Calculated properties

## ordered Cs1.5Na0.5Mo0.5W0.5O4 (space group P3m1)
LDA results
remark: doubtful: it includes the strain energy of another functional's geometry
enthalpy of formation: -2.40 eV/atom

## ordered Mg0.5Zn0.5GeP2 (space group I-4)
r²SCAN results
lowest zone-center optical phonon frequency (negative if imaginary): 102.7 cm⁻¹
ε_∞ (isotropic average): 9.541
orientationally averaged refractive index in the long-wavelength limit: 3.089

## AsB6N2P2Sb (space group P1)
HSE results
electron effective mass m*: 0.43 mₑ

## ReS8Sn2Zr (space group C2/m)
r²SCAN results
remark: without LO-TO splitting
ω_max(Γ): 356 cm⁻¹

## AlIr3Mn3Ta3Tl2 (space group Imm2)
SevenNet-0 (machine-learned potential) results
average volume per atom: 16.0 Å³/atom

## MoO8V2 (space group Cmm2), +2% biaxial strain in (001), no Poisson relaxation
CHGNet 0.3.0 (machine-learned potential) results
strain energy E_s: 11.09 meV per atom
mean in-plane stress (negative in compression): 6.261 GPa

## ClI2Rb3 (space group P-3m1)
MACE-MPA-0 (machine-learned potential) results
average volume per atom: 46.0 Å³/atom

## BSe (space group R-3m), P = 0.5 GPa
PBEsol on HSE06 bands + spin-orbit coupling results
electron mobility averaged over all directions at 300 K: 490.1 cm² V⁻¹ s⁻¹
in-plane (basal) electron mobility at 300 K: 527.8 cm² V⁻¹ s⁻¹
electron mobility μ_e in the c direction at 300 K: 414.7 cm² V⁻¹ s⁻¹
hole drift mobility μ_p (⊥ c, T = 300 K): 228.2 cm² V⁻¹ s⁻¹

## SiC (space group I212121), +1% biaxial strain in the (001) plane, other dimensions held
r2SCAN+D4 results
computed band gap: 0.00 eV
observed: unstrained SiC (hexagonal, P63mc): band gap 2.86 eV (single crystal, 300 K, indirect, optical absorption)

## MoPt (space group P4/mmm)
SCAN results
computed band gap: 0.00 eV

## Pt4Ta3Nb (space group I4/mmm)
HSE results
density of states within about 0.2 eV of the Fermi energy: 0.384 states/eV per atom

## NaLiCs2S2 (space group C2/m)
LDA results
average volume per atom: 30.5 Å³/atom